| crystal | space group | case | theory | remark | result |
|---|---|---|---|---|---|
| Mg4Zn2Se5Te | P3m1, No. 156 | - | PET-MAD-S 1.6 (machine-learned potential) | - | lowest optical phonon at the zone centre (negative if imaginary) 28.45 cm⁻¹ |
| UCo4Ga | F-43m, No. 216 | - | PET-OMat-S (machine-learned potential) | - | lowest optical phonon at the zone centre (negative if imaginary) -81.30 cm⁻¹ |
| AuNi4In | Cmmm, No. 65 | - | PET-OMat-S (machine-learned potential) | - | lowest optical phonon at the zone centre (negative if imaginary) 71.63 cm⁻¹ |
| Zr3Mo5 | Im-3m, No. 229 | - | GGA-PBEsol | - | lowest optical phonon at the zone centre (negative if imaginary) 126.5 cm⁻¹ |
| ordered Hg0.25Zn0.75S | P3m1, No. 156 | +2% biaxial strain in the (0001) plane | r²SCAN | - | lowest optical phonon at the zone centre (negative if imaginary) 29.19 cm⁻¹; mean electronic relative permittivity 6.130; long-wavelength refractive index (mean over directions) 2.476 |
| Mg3Ru2In2 | R-3m, No. 166 | - | MACE-MPA-0 (machine-learned potential) | - | lowest optical phonon at the zone centre (negative if imaginary) 77.65 cm⁻¹ |
| TiFeIr6 | P-6m2 | - | GGA-PBEsol | not the ground state | lowest optical phonon at the zone centre (negative if imaginary) 86.06 cm⁻¹ |
| Ca2NiO3F | P4/nmm, No. 129 | - | HSE | - | lowest optical phonon at the zone centre (negative if imaginary) 61.82 cm⁻¹ |
| B1 InN | - | -2.4% biaxial strain in the (001) plane, other dimensions held | WC | - | lowest optical phonon at the zone centre (negative if imaginary) 260.2 cm⁻¹ |
| Mn2Ga2Se5 | P-3m1 | - | r2SCAN+rVV10 | not the ground state | lowest optical phonon at the zone centre (negative if imaginary) 31.31 cm⁻¹ |
| LaIn2O4 | Cmcm, No. 63 | - | SevenNet-0 (machine-learned potential) | - | lowest optical phonon at the zone centre (negative if imaginary) -239.2 cm⁻¹ |
| C20H18F2N2O4 | P-1 | at 0.5 GPa | r2SCAN+D3(BJ) | - | lowest optical phonon at the zone centre (negative if imaginary) 47.18 cm⁻¹ |
| La2In2Ge2O | I4/mmm, No. 139 | - | SevenNet-0 (machine-learned potential) | - | lowest optical phonon at the zone centre (negative if imaginary) 15.85 cm⁻¹ |
| Y3Co2Zn | P4/mmm | - | r²SCAN | - | lowest optical phonon at the zone centre (negative if imaginary) 74.95 cm⁻¹ |
| LaZnGe | P63/mmc | - | GGA-PBEsol | - | lowest optical phonon at the zone centre (negative if imaginary) 68.16 cm⁻¹ |
| HfTa2N | P4/nmm, No. 129 | - | r²SCAN | - | lowest optical phonon at the zone centre (negative if imaginary) 74.73 cm⁻¹ |
| BaRhPb3 | I4mm, No. 107 | - | HSE | - | lowest optical phonon at the zone centre (negative if imaginary) 50.50 cm⁻¹ |
| Na4HgP2 | R-3m, No. 166 | +0.75% uniaxial strain along [0001] | GGA-PBEsol | - | lowest optical phonon at the zone centre (negative if imaginary) 47.66 cm⁻¹ |
| Nb2TaVGe2 | Immm, No. 71 | - | MACE-MPA-0 (machine-learned potential) | - | lowest optical phonon at the zone centre (negative if imaginary) 87.58 cm⁻¹ |
| Cs3ReO4 | Imm2 | - | MACE-MPA-0+D3(BJ) (machine-learned potential) | - | lowest optical phonon at the zone centre (negative if imaginary) 15.35 cm⁻¹ |
| Ta4Mo3 | I4mm, No. 107 | - | EAM (force field) | - | lowest optical phonon at the zone centre (negative if imaginary) 68.35 cm⁻¹ |
| Ta2Al3Ti2 | R-3m, No. 166 | - | HSE | - | lowest optical phonon at the zone centre (negative if imaginary) 113.8 cm⁻¹ |
| C6H16ClN | P31c, No. 159 | - | rVV10 | - | lowest optical phonon at the zone centre (negative if imaginary) 52.51 cm⁻¹ |
| V8Re | I4/mmm, No. 139 | - | PET-OMat-S (machine-learned potential) | - | lowest optical phonon at the zone centre (negative if imaginary) 126.9 cm⁻¹ |
| BaIr2In5 | Immm, No. 71 | - | MACE-MPA-0 (machine-learned potential) | - | lowest optical phonon at the zone centre (negative if imaginary) 36.31 cm⁻¹ |
| YGaGe | P63/mmc, No. 194 | - | PET-OMAD-S (machine-learned potential) | - | lowest optical phonon at the zone centre (negative if imaginary) -56.35 cm⁻¹ |
| ScCu4As2 | P42/mnm, No. 136 | - | PET-OMat-S (machine-learned potential) | - | lowest optical phonon at the zone centre (negative if imaginary) 72.65 cm⁻¹ |
| β-InSe | - | +2% uniaxial strain along [0001] | DFT-LDA | - | lowest optical phonon at the zone centre (negative if imaginary) 20.07 cm⁻¹ |
| Cd2GeO4 | I-42d | - | r²SCAN | - | lowest optical phonon at the zone centre (negative if imaginary) 60.60 cm⁻¹ |
| OsNiF6 | R-3, No. 148 | - | MACE-MPA-0 (machine-learned potential) | - | lowest optical phonon at the zone centre (negative if imaginary) 134.2 cm⁻¹ |
| CaAgGe | P63/mmc, No. 194 | - | GGA-PBEsol | - | lowest optical phonon at the zone centre (negative if imaginary) -36.31 cm⁻¹ |
| NbNiSi3 | Cmmm, No. 65 | - | PET-OMat-S (machine-learned potential) | - | lowest optical phonon at the zone centre (negative if imaginary) -79.60 cm⁻¹ |